PBE run on orthorhombic TaNb2N3 in Amm2, (010) surface, 4.4 Å thick film finished: work function φ = 3.93 eV